First-principles data

- interstitial O near the interface of amorphous Al2O3 on amorphous InGa3Zn2O8, 2.9 Å into the amorphous Al2O3 from interface 2, bonded to 4 Al at charge +2, bonded to 3 Al at charge -2: HSE06 (remark: one site in one model; the defect moves or rebonds away from this site) net spin moment, q = +2 0.00 μ_B, distance from the O atom to its nearest bonded neighbor, Al, in the +2 charge state 1.794 Å, intrinsic atomic orbital (IAO) partial charge of O in charge state +2 -0.87 e
- gaseous Ga2(C2H7N2)2(Me)4 in the saturated vapor over solid Ga2(C2H7N2)2(Me)4 (C2H7N2 has SMILES CN(C)[NH-]), molecular crystal, space group P-1, 1 formula unit per primitive cell: r²SCAN-D4//rev-vdW-DF2 (remark: the same calculation in rev-vdW-DF2 missed its lab check on differences between like compounds; melting and decomposition are ignored; this method overstates metal-organics' vapor pressures, on average over tenfold) gas-phase mole fraction at the 1 Torr saturation temperature 1
- isolated system of one neutral iron atom and one neutral tin atom, b = 0 trajectory on the lowest electronic state found, as a function of relative translational energy: scalar-relativistic r²SCAN (remark: not checked against measurements) classical turning point at 1000 eV 0.613 Å, classical turning point at 3000 eV 0.4392 Å
- P42/nmc tetragonal ZrO2, Zn on 3.12% of cation sites, compensating O vacancies on 1.56% of O sites, film constrained in plane to the (111) net of the polar phase, biaxially strained by +2%, own lowest-energy orientation, alloy modeled by one Zr31ZnO63 SQS: r²SCAN+rVV10 (remark: the tetragonal cell is distorted, and is tetragonal only on average) density 5.920 g/cm^3, effective polar vibrational mode frequency 243 cm^-1
- elementary step CHC(CF3)O* + O* → CC(CF3)O* + OH* on Ir(111): RPBE//rev-vdW-DF2 (remark: not checked against measurements) reaction energy with each species adsorbed separately 0.54 eV
- breaking of the Si-O bond in a cluster model of SiO2, Si(OH)3-OSiH3, on reaction with HF2⁻ in the aqueous phase, 4 additional explicit water molecules, 1 M etchant, associative mechanism: PBE0-D3(BJ)/SMD//B3LYP-D4 (remark: this method missed its lab check; the change with temperature is unreliable) log₁₀(k_TST/s⁻¹) per bond (80 °C, [etchant] = 1 M) 3.4
- a-Si3N4 surface bearing 4.3 NH2 groups and 4.3 NH groups per nm², reaction [C2H3O2]* + MoCl5 → Cl* + [C2H3O2]MoCl4 at a full inhibitor layer of acetic acid (bound by AcOH + NH2* → C2H3O2* + NH3; 4.3 per nm²), less one molecule per cell,, 1.16 nm² surface unit cell: r²SCAN+rVV10 (remark: not checked against measurements; its edge-sharing tetrahedra may be unusually reactive; one patch of a glass that a learned potential made; the slab has a lower form) energy of the transition state with respect to the separated reactants 1.01 eV, reaction barrier from the adsorbed state 2.32 eV, ΔE_rxn (separated reactants → separated products) -0.12 eV
- an antiparallel bilayer of SnSe2 in AbC CbA stacking, under a vertical pressure of 2 GPa, sites lettered from the bottom, anions in capitals: LDA (remark: not checked against measurements) ΔE (ΔH) relative to AbC AcB stacking 260.99 meV per unit cell, interlayer distance between facing atomic planes 3.437 Å
- monoclinic hafnia in P2_1/c, monoclinic, C substituting for O (C_O), O site with 3 Hf ligands, mean bond length 2.08 Å, net spin moment 1 μB when the charge is +3 and 0 μB when it is +2: HISS + one-dimensional multiphonon theory with HSE06 coupling (remark: it has rearranged away from the named sites; one charge is never the lowest (negative U); the spin is unsure; other routes probably dominate; such values missed their lab check badly, and real capture can be far faster) electron capture cross section by direct multiphonon emission at room temperature for the defect in charge state +3 1.6e-20 cm²
- silicon-I, Mn in an interstitial position (Mn_i), charge +2, spin 5/2, about Td symmetry, nucleus: Si with 4 Si at 2.35 to 2.36 Å, 5.96 Å from the atom with the most spin, mean of 12 alike: PBEsol on HSE06 geometries (remark: the isotropic part lacks core polarization) ²⁹Si isotropic hyperfine coupling constant -0.41 MHz, anisotropic part b of the silicon-29 hyperfine interaction (where A∥ = a + 2b) -0.28 MHz
- initially clean Ag(111) after adsorption of 6.9 I atoms per nm², surface unit cell of 0.86 nm²: r²SCAN+rVV10 (remark: a rebuilt layer, which a real surface needn't reach; from a provisional projection) pre-modification mean ICOHP of the Ag-Ag back bonds that survive, at surface Ag that becomes bonded to 2 added I -0.62 eV, avg. ICOHP (Ag–Ag back bonds, intact), after modification, surface Ag bound to 2 added I -0.60 eV
- near-interface oxygen vacancy in a-HfO2/a-InGaZnO4, 5.6 Å into the amorphous HfO2 from interface 2, total charge +2, reaction: H in the O vacancy + H on a nearby anion → the vacancy + H2: r²SCAN (remark: one path at one site in one model; the H2 is bound to the site; an end point may not be fully relaxed; may include a change elsewhere in the stack; the path dips below its end; the reactants have a lower arrangement; only H's modes are counted, with one too many at the saddle; not checked against measurements) ZPE correction to E_a,fwd with ordinary hydrogen (protium) 0.014 eV, zero-point energy correction to the forward activation energy, with deuterium 0.010 eV, zero-point vibrational energy correction to the reverse activation barrier, ordinary hydrogen (¹H) 0.081 eV, zero-point correction to the reverse barrier with deuterium 0.057 eV, ZPE correction to the reaction energy (H) -0.067 eV, zero-point vibrational energy (ZPVE) correction to the energy of reaction, deuterium case -0.047 eV